Computed values

compound  space group  functional  remark  formation energy from the elements [eV per atom]  measured
WRbF₆  R3̄, No. 148  LDA  doubtful: it includes the strain energy of another functional's geometry  -2.9  WRbF6 (phase not stated): formation enthalpy = -2236 kJ/mol (single crystal)
FeCs₂GeTe₄  I4̄2m, No. 121  r²SCAN+rVV10  -  -0.6  -
CdMgSi₂P₄  I4̄, No. 82  r2SCAN  -  -0.4  -
AgAu  P3̄m1, No. 164  PBEsol+SOC  doubtful: it includes the strain energy of another functional's geometry  0.0  Ag0.5Au0.5 (alloy, Fm-3m): formation enthalpy = -0.95 kcal/mol (solid solution)
YScLu4Ta2O14  C2/m  HSE06  -  -3.5  -
ZrIrP  F-43m  PBEsol  -  -1.0  -
Zn₂Pd₃CdMg₂  Immm, No. 71  r2SCAN  -  -0.5  -
Lu6TeO12  R-3  r2SCAN  -  -3.4  -
GaAu  I4₁/amd, No. 141  PBEsol  -  -0.1  -
Ge₂Se₃S  Fmm2, No. 42  PET-OMAD-S (machine-learned potential)  -  -0.1  -
Bi₃Cd₂Ba₄As  Cm, No. 8  HSE06  -  -1.0  -
Pt₆VTiSc₄  C2/m, No. 12  r²SCAN+rVV10  -  -1.1  -
IrCa₂  Fm3̄m, No. 225  r2SCAN  -  -0.2  -
In₃Cu₃AuAg₂Y₃  Imm2, No. 44  r²SCAN+D3(BJ)-ATM+SOC  -  -0.4  -
AlCs₂H₅  P4/mmm, No. 123  RPA@r²SCAN  -  -0.3  -
AlTi₃N₂ MAX phase  -  r²SCAN+D3(BJ)  -  -1.6  -
Ga₂Mn  P6/mmm, No. 191  PBEsol  -  0.1  -
AlZn₃  C2/m, No. 12  HSE06  -  0.0  -
Al₂ZnO₄ spinel  Fd3̄m, No. 227  AM05  doubtful: it includes the strain energy of another functional's geometry  -2.6  formation enthalpy = -2071 kJ/mol (298 K)
Ca2AuPd  Fm-3m  HSE06  -  -0.7  -
InAg  Pmma, No. 51  PBEsol+D3(BJ)  doubtful: it includes the strain energy of another functional's geometry  0.0  -
CuLuSi  P6₃mc, No. 186  r2SCAN  -  -0.7  -
WHfB₂  Amm2, No. 38  MS-B86bl  -  -0.7  -
Li₂Cs₃Cl₅  Imm2, No. 44  r2SCAN  -  -2.2  -